DFT results

## AlGa5As4Sb2 [P1]
DFT-r2SCAN results
density: 5.147 g/cm^3
average distance from each atom to its closest neighbor: 2.485 angstrom
a: 7.132 angstrom
lattice constant b: 7.133 angstrom
unit cell dimension c: 7.133 angstrom
average distance between Al and its 4 nearest neighbours: 2.520 angstrom

## ordered In0.6Ga0.2Al0.2P0.2As0.8 [#8]
DFT-r2SCAN results
density: 5.026 g/cm^3
average distance from each atom to its closest neighbor: 2.491 angstrom
a: 21.64 angstrom
lattice constant b: 4.151 angstrom
unit cell dimension c: 5.899 angstrom
β angle of the conventional unit cell: 105.8 deg

## ordered Ti4CSe0.5S0.5 [#21]
DFT-PBE results
density: 4.453 g/cm^3
average distance from each atom to its closest neighbor: 2.165 angstrom
a: 6.403 angstrom
lattice constant b: 9.405 angstrom
unit cell dimension c: 6.415 angstrom
average distance between S and its 6 nearest neighbours: 2.260 angstrom

## Cd6S3Te2Se [#157]
DFT-PBE results
density: 5.123 g/cm^3
average distance from each atom to its closest neighbor: 2.629 angstrom
a: 7.590 angstrom
unit cell dimension c: 7.178 angstrom
average distance between Se and its 4 nearest neighbours: 2.660 angstrom
average distance between Te and its 4 nearest neighbours: 2.818 angstrom

## Al4B4As5PSb2 [#1]
DFT-PBEsol results
density: 4.446 g/cm^3
average distance from each atom to its closest neighbor: 2.188 angstrom
a: 6.493 angstrom
lattice constant b: 7.247 angstrom
unit cell dimension c: 7.626 angstrom
nearest-neighbor distance averaged over As atoms: 2.111 angstrom

## NbW6 [#69]
DFT-PBE results
density: 17.35 g/cm^3
average distance from each atom to its closest neighbor: 2.756 angstrom
average distance between Nb and its 8 nearest neighbours: 2.798 angstrom

## ordered K0.5Na0.5Ta0.5Nb0.5O3 [#216]
DFT-PBE results
density: 5.593 g/cm^3
average distance from each atom to its closest neighbor: 2.166 angstrom
a: 8.005 angstrom
average distance between K and its 12 nearest neighbours: 2.830 angstrom
average distance between Na and its 12 nearest neighbours: 2.830 angstrom

## FeNiTlTe2 [#22]
DFT-PBEsol results
density: 8.545 g/cm^3
average distance from each atom to its closest neighbor: 2.717 angstrom
average distance between Te and its 4 nearest neighbours: 2.526 angstrom